At the hybrid DFT (HSE06) level, the (11-20) surface of WB2 (space group R-3m, #166) (4.5 Å film) shows a work function Φ of 5.10 eV.
At the HSEsol level, the (101) surface of Ti5In4Al (space group P4/mmm, #123) (5.8 Å film) shows a work function Φ of 3.50 eV.
According to DFT (PBEsol), neutral Ta_Hf (site 2 of 2) in a sheet of Hf3TaSe8 (36-atom cell) has a work function Φ of 5.13 eV.
At the DFT (PBEsol) level, the (010) surface of SrZnSn2 (space group P21/m) (11.3 Å film) shows a work function Φ of 3.91 eV.